Computed values

crystal; system; theory; remark; result
aniline adsorbed on α-cristobalite SiO2(101) with 4.9 Si-H per nm²; adsorbed as the whole molecule, 0.61 per square nanometre; rev-vdW-DF2//r2SCAN+rVV10; not checked against measurements; Ead (negative values indicate attraction to the surface) -0.42 eV
H2O2 adsorbed on Ir(111) precovered with 7.8 CO per nm²; 1.03 nm² cell; optB88-vdW//rev-vdW-DF2; the same calculation in rev-vdW-DF2 missed its lab check on clean surfaces; adsorption energy, with more negative values meaning stronger binding -0.44 eV
adsorbed MoBr4 on Si-terminated Mo3Si(110) carrying 5.9 pre-adsorbed I per nm²; in-plane cell area 1.35 nm²; RPBE//rev-vdW-DF2; "the same calculation in rev-vdW-DF2 missed its lab check on clean surfaces; an adsorbed state may be short-lived"; adsorption energy, with more negative values meaning stronger binding 0.22 eV
Rh(acac)(CO)2 on the Al-precovered Rh(111) slab, 11.4 Al nm⁻²; 1.57 nm² cell, acac: acetylacetonate; rev-vdW-DF2; "this method missed its lab check on clean surfaces; the surface itself rearranges; a bond is so stretched that an adsorbate may be little more than its pieces; it may split as it lands; the layer has a lower arrangement that the search missed; the search may have missed a lower arrangement of the layer"; adsorption energy, with more negative values meaning stronger binding -4.15 eV
NO adsorbed on bare Pd(111); coverage 0.95 per nm², intact; r2SCAN+rVV10; this method missed its lab check; Ead (negative values indicate attraction to the surface) -2.55 eV
Mo(acac)3 on Mo(110) with 9.1 preadsorbed O atoms per nm²; 1.75 nm² cell, acac: acetylacetonate; r2SCAN+rVV10//rev-vdW-DF2; the same calculation in rev-vdW-DF2 missed its lab check on clean surfaces; "adsorption energy, with more negative values meaning stronger binding -4.73 eV; adsorption energy difference from the bare surface (positive if weaker) 2.56 eV"
SiH2(NEt2)2 adsorbed on hydroxylated β-Ga2O3(010), with 5.8 terminal OH and 5.8 bridging OH per nm²; adsorbed as the whole molecule, 0.49 per square nanometre; r2SCAN+rVV10; "not checked against measurements; at best metastable, as a reacted form is lower in r2SCAN+rVV10"; Ead (negative values indicate attraction to the surface) -1.16 eV
Si3H8 adsorbate on delta-Ni2Si(100) indexed with b < a < c, Ni termination, precovered with CO at 5.7 nm⁻²; in-plane cell area 1.05 nm²; r2SCAN+rVV10//rev-vdW-DF2; "the same calculation in rev-vdW-DF2 missed its lab check on clean surfaces; the layer rearranges into a higher form than its reference, and a lower one may exist; it may split as it lands"; adsorption energy, with more negative values meaning stronger binding -1.68 eV